2H-YCuO2 [P63/mmc], (10-10) surface, ending in CuO2 over 2 Y by r2SCAN meta-GGA -> surface energy 0.88 J/m2
(001) α-V$_2$O$_5$ surface [Pmmn], outermost layer O, subsurface V by r²SCAN+rVV10 -> surface energy 0.26 J/m2
(100) MgCs$_2$Cl$_4$ surface [Pnma], outermost layer Cs, subsurface half a layer of Cl and Cs by r²SCAN+rVV10 -> surface energy 0.26 J/m2
(10$\bar{1}$) Al$_3$LaCaO$_7$ surface [P2$_1$], outermost layer O, subsurface CaAlO by r2SCAN meta-GGA -> surface energy 1.08 J/m2
(331) IrSr$_2$ surface [Fm$\bar{3}$m], outermost layer Sr, subsurface Ir by r2SCAN meta-GGA -> surface energy 0.61 J/m2
Sb3AsS6 [Pmc21], (010) surface, ending in S over As, S, S and Sb by r²SCAN+rVV10 -> surface energy 0.37 J/m2
(010) SrB$_2$S$_4$ surface [P2$_1$/c], outermost layer S, subsurface B by r2SCAN meta-GGA -> surface energy 0.25 J/m2
(100) CuCeSb$_2$ surface [P4/nmm], outermost layer CuCeSb2, subsurface CuCeSb2 by r2SCAN meta-GGA -> surface energy 0.90 J/m2